When CO adlayer/C49-TiSi2(021) (Si-terminated, a < c < b) (surface cell area 1.36 nm²) is calculated with rev-vdW-DF2 (remark: not checked against measurements), the average E_ads at 11.1 adsorbates/nm², negative for exothermic adsorption is -0.86 eV and the average E_ads at 11.8 adsorbates/nm², negative for exothermic adsorption is -0.80 eV.
We ran optB88-vdW//rev-vdW-DF2 on an adlayer of CH2CHCHCH2 on Ru(10-15) (1.35 nm² cell) (remark: at best metastable in rev-vdW-DF2; a forced packing, past saturation) and found that its average E_ads at 5.2 adsorbates/nm², negative for exothermic adsorption is -1.12 eV.
We ran rev-vdW-DF2 on NO adlayer on Si-terminated CoSi2(111) (surface cell area 1.12 nm²) (remark: not checked against measurements; the surface itself rearranges) and found that its average E_ads at 9.9 adsorbates/nm², negative for exothermic adsorption is -1.95 eV, its average E_ads at 10.8 adsorbates/nm², negative for exothermic adsorption is -1.88 eV and its average E_ads at 11.7 adsorbates/nm², negative for exothermic adsorption is -1.72 eV.
We ran optB88-vdW//rev-vdW-DF2 on an adlayer of cod on Al/Ir-terminated IrAl(110) (1.02 nm² cell, cod: 1,5-cyclooctadiene) (remark: not checked against measurements; a forced packing, past saturation) and found that its average E_ads at 3.9 adsorbates/nm², negative for exothermic adsorption is -0.77 eV.
We ran rev-vdW-DF2 on CH2CHCHCH2 adlayer on the Ir(211) surface (surface cell area 1.09 nm²) (remark: a forced packing, past saturation) and found that its average E_ads at 4.6 adsorbates/nm², negative for exothermic adsorption is -1.58 eV and its average E_ads at 5.5 adsorbates/nm², negative for exothermic adsorption is -0.87 eV.
When NO adlayer on Si-terminated NbSi2(10-12) (surface cell area 1.53 nm²) is calculated with r2SCAN+rVV10//rev-vdW-DF2 (remark: not checked against measurements; the surface itself rearranges; at best metastable in rev-vdW-DF2; may be too high, as it was run without spin), the average E_ads at 0.7 adsorbates/nm², negative for exothermic adsorption is -2.76 eV, the average E_ads at 2.6 adsorbates/nm², negative for exothermic adsorption is -2.61 eV, the average E_ads at 7.2 adsorbates/nm², negative for exothermic adsorption is -2.43 eV, the average E_ads at 7.8 adsorbates/nm², negative for exothermic adsorption is -2.32 eV and the average E_ads at 9.8 adsorbates/nm², negative for exothermic adsorption is -2.16 eV.
When AlCl adlayer on the Co(0001) surface (surface cell area 0.85 nm²) is calculated with r2SCAN+rVV10//rev-vdW-DF2 (remark: not checked against measurements; its magnetic state may differ from rev-vdW-DF2's), the average E_ads at 5.9 adsorbates/nm², negative for exothermic adsorption is -3.14 eV, the average E_ads at 7.1 adsorbates/nm², negative for exothermic adsorption is -3.16 eV, the average E_ads at 8.2 adsorbates/nm², negative for exothermic adsorption is -3.18 eV, the average E_ads at 9.4 adsorbates/nm², negative for exothermic adsorption is -3.21 eV and the average E_ads at 10.6 adsorbates/nm², negative for exothermic adsorption is -3.03 eV.
When CH3 adlayer on Al-terminated Al3Ti(110) (surface cell area 1.4 nm²) is calculated with optB88-vdW//rev-vdW-DF2 (remark: not checked against measurements; at best metastable in rev-vdW-DF2), the average E_ads at 7.1 adsorbates/nm², negative for exothermic adsorption is -1.92 eV, the average E_ads at 8.6 adsorbates/nm², negative for exothermic adsorption is -1.85 eV and the average E_ads at 10.0 adsorbates/nm², negative for exothermic adsorption is -1.76 eV.
We ran RPBE//rev-vdW-DF2 on PF3 adlayer on the Ni(111) surface (surface cell area 0.85 nm²) (remark: not checked against measurements) and found that its average E_ads at 1.2 adsorbates/nm², negative for exothermic adsorption is -0.80 eV, its average E_ads at 2.4 adsorbates/nm², negative for exothermic adsorption is -0.77 eV, its average E_ads at 3.5 adsorbates/nm², negative for exothermic adsorption is -0.74 eV, its average E_ads at 4.7 adsorbates/nm², negative for exothermic adsorption is -0.72 eV and its average E_ads at 5.9 adsorbates/nm², negative for exothermic adsorption is -0.01 eV.
We ran optB88-vdW//rev-vdW-DF2 on AlF adsorbed on Al/Co-terminated CoAl(110) (surface cell area 0.91 nm²) (remark: not checked against measurements) and found that its average E_ads at 1.1 adsorbates/nm², negative for exothermic adsorption is -2.75 eV, its average E_ads at 6.6 adsorbates/nm², negative for exothermic adsorption is -2.86 eV, its average E_ads at 8.8 adsorbates/nm², negative for exothermic adsorption is -2.86 eV, its average E_ads at 9.9 adsorbates/nm², negative for exothermic adsorption is -2.76 eV, its average E_ads at 11.0 adsorbates/nm², negative for exothermic adsorption is -2.63 eV and its average E_ads at 12.1 adsorbates/nm², negative for exothermic adsorption is -2.45 eV.
We ran rev-vdW-DF2 on an adlayer of NH3 on Si-terminated IrSi(011) (axes b < a < c) (1.57 nm² cell) (remark: not checked against measurements; the program warned about an electronic state) and found that its average E_ads at 5.1 adsorbates/nm², negative for exothermic adsorption is -0.78 eV.
We ran optB88-vdW//rev-vdW-DF2 on a surface-bound CO layer on (010)-oriented ScSi with scandium–silicon termination (unit cell with c < a < b) (surface cell area 1.16 nm²) (remark: not checked against measurements; the surface itself rearranges; at best metastable in rev-vdW-DF2; the program warned about an electronic state; may be far too high, as forms that rebuild the surface were set aside) and found that its average E_ads at 14.6 adsorbates/nm², negative for exothermic adsorption is -0.89 eV.
When an adlayer of CO on Mo(321) (1.11 nm² cell) is calculated with RPBE//rev-vdW-DF2 (remark: the surface itself rearranges; at best metastable in rev-vdW-DF2), the average E_ads at 17.1 adsorbates/nm², negative for exothermic adsorption is -0.79 eV.
We ran RPBE//rev-vdW-DF2 on the CH3* adlayer on hexagonal MoSi2(10-11) (Si termination) (surface cell area 1.07 nm²) (remark: not checked against measurements; the surface itself rearranges; at best metastable in rev-vdW-DF2; may be far too high, as forms that rebuild the surface were set aside) and found that its average E_ads at 13.1 adsorbates/nm², negative for exothermic adsorption is -0.93 eV.
We ran optB88-vdW//rev-vdW-DF2 on an adlayer of COD on Cu(111) (0.9 nm² cell, cod: 1,5-cyclooctadiene) (remark: not checked against measurements; at best metastable in rev-vdW-DF2) and found that its average E_ads at 3.3 adsorbates/nm², negative for exothermic adsorption is -0.72 eV.
When N(CH3)3 adlayer on the Rh(111) surface (surface cell area 1.01 nm²) is calculated with optB88-vdW//rev-vdW-DF2 (remark: at best metastable in rev-vdW-DF2), the average E_ads at 4.0 adsorbates/nm², negative for exothermic adsorption is -0.78 eV.